Computed values

We ran HSE06 on NpN2 in Fm-3m, No. 225 and found that its calculated Eg is 0.0 eV. When Sn3Si2 in R-3m (at 1 GPa) is calculated with r²SCAN, the relative change in volume ΔV/V0 is -1.674 %.